Within r²SCAN, an interstitial He atom in hexagonal Ti (space group P6₃/mmc) (helium pressure of 1 bar, provided no compound is formed) (remark: not checked against measurements) is found to have a log₁₀ solubility of He (He/host atomic ratio) at 100 °C of -45.6, a log₁₀ solubility of He (He/host atomic ratio) at 400 °C of -28.0 and a log₁₀ solubility of He (He/host atomic ratio) at 800 °C of -19.8.
A Ga atom (bonded to 5 O at 1.82 to 2.22 Å) in amorphous gallium-zinc oxide (2:1 Ga:Zn) (pristine structure from quench run 3) was studied in LAK on r2SCAN geometries (remark: such values missed their lab check; a learned potential made the glass), where its ⁷¹Ga quadrupolar coupling constant C_Q equals -19.1 MHz.